Simulation summary

We ran r²SCAN on W solute in TaC (tantalum monocarbide) [Fm-3m, #225] (rich limits set by the pure elements or spontaneous vacancies, ignoring other compounds) (remark: this method missed its lab check) and found that its equilibrium activation energy of diffusion by Ta vacancies, from its most stable site (Ta-rich) is 7.45 eV and its equilibrium activation energy of diffusion by Ta vacancies, from its most stable site (C-rich) is 6.82 eV.
When Ag solute in Ta2N (tantalum heminitride) [P-31m, #162] (rich limits set by the pure elements or spontaneous vacancies, ignoring other compounds) is calculated with PBEsol on r²SCAN geometries (remark: the same calculation in r2SCAN missed its lab check), the equilibrium activation energy of diffusion by Ta vacancies, from its most stable site (Ta-rich) is 6.44 eV and the equilibrium activation energy of diffusion by Ta vacancies, from its most stable site (N-rich) is 4.85 eV.
When dissolved Cu in Ta4N3 [I4/mmm] (an ordered alloy, rich limits set by the pure elements or spontaneous vacancies, ignoring other compounds) is calculated with PBEsol on r²SCAN geometries (remark: the same calculation in r2SCAN missed its lab check), the equilibrium activation energy of diffusion by Ta vacancies, from its most stable site (Ta-rich) is 4.83 eV and the equilibrium activation energy of diffusion by Ta vacancies, from its most stable site (N-rich) is 3.83 eV.